{"compound": "Mg4Hg3O7", "space_group": "I4/mmm, no. 139", "method": "PBEsol", "density of states within about 0.4 eV of the Fermi level [states/eV per atom]": 0.081, "shear modulus (Hill average) [GPa]": 28.93, "Young's modulus (Hill average) [GPa]": 80.35, "elastic constant C11 [GPa]": 240.0, "elastic constant C12 [GPa]": 115.5, "elastic constant C13 [GPa]": 76.28}
{"compound": "LiFe2IO6", "space_group": "R3, no. 146", "method": "PBEsol", "elastic constant C33 [GPa]": 118.4, "elastic constant C44 [GPa]": 21.40, "largest spin moment on one atom [μB]": 3.523, "Poisson's ratio (Hill average)": 0.369, "longitudinal speed of sound in a polycrystal [km/s]": 4.693, "transverse speed of sound in a polycrystal [km/s]": 2.138}